We ran LAK on r2SCAN geometries on a Ga atom (bonded to 4 O; 3.86 Å from the defect) at an O vacancy (charge +2; the missing O was bonded to 3 Ga; nearest metals Ga at 2.0 Å, Ga at 2.2 Å, Ga at 2.3 Å, Ga at 3.2 Å and Ga at 3.9 Å) in amorphous indium-gallium oxide (1:5 In:Ga) (remark: such values missed their lab check; a learned potential made the glass) and found that its ⁷¹Ga quadrupole coupling constant (C_Q) is -18.3 MHz.
When CH3CCHC(CH2)O adsorbed on Co/Si-terminated CoSi(100) precovered with 15.4 Si per nm² (1.17 nm² cell) is calculated with rev-vdW-DF2 (remark: the surface itself rearranges), the net Bader charge of the adsorbate is -2.47 e, the ΔΦ_ads is -0.20 eV and the highest harmonic vibrational frequency of the adsorbate is 3026 cm⁻¹.
When a Ga atom (bonded to 4 O; 3.98 Å from the defect) at interstitial H (charge +1; as a hydroxyl; nearest metals Zn at 2.5 Å, Zn at 2.5 Å, In at 2.5 Å, Ga at 2.8 Å and Ga at 2.8 Å) in amorphous In-Ga-Zn oxide (In:Ga:Zn = 4:2:3) is calculated with r²SCAN (remark: such values missed their lab check; a learned potential made the glass), the ⁷¹Ga quadrupole coupling constant (C_Q) is 16.3 MHz and the EFG tensor asymmetry is 0.44.
We ran LDA on wurtzite-structure GaN containing 8.33 at.% beryllium and 8.33 at.% tin relative to total cations (unstressed, disorder represented by a single Ga40Be4Sn4N48 quasirandom cell) (remark: not checked against measurements) and found that its lattice parameter a is 3.152 Å and its c-axis lattice constant is 5.133 Å.
We ran r²SCAN on a Zn atom (bonded to 4 O at 1.87 to 2.04 Å) in amorphous InGaZnO4 of low density (5.53 g/cm³) (defect-free, quenched sample 3) (remark: such values missed their lab check; a learned potential made the glass) and found that its ⁶⁷Zn quadrupolar coupling constant C_Q is 28.6 MHz and its EFG tensor asymmetry is 0.70.
When the reaction O-H* + HfCl4 → O-HfCl3* + HCl on amorphous SiO2 surface with an OH density of 4.1 nm⁻² (supercell area of 1.45 nm²) is calculated with r2SCAN+rVV10 (remark: not checked against measurements; one patch of a glass that a learned potential made; the slab has a lower form), the reaction energy to the adsorbed products, relative to the separated reactants is -1.05 eV, the reaction energy from the separated reactants to the separated products is -0.56 eV and the E_des of the gaseous product is 0.50 eV.
When W at the Σ5 (210)[001] symmetric tilt grain boundary in fcc Rh (one solute atom per 0.81 nm²) is calculated with PBEsol (remark: the same calculation in r2SCAN missed its lab check), the minimum segregation energy over all sites, relative to a substitutional site in bulk Rh (negative if bound) is -0.08 eV.
We ran r2SCAN+rVV10 on NH2 adsorbed on bare TiN(100) (coverage 0.86 per nm², intact) and found that its length of the shortest adsorbate-to-surface N-Ti bond is 1.94 Å and its largest adsorption-induced change in N-H bond length is -0.015 Å.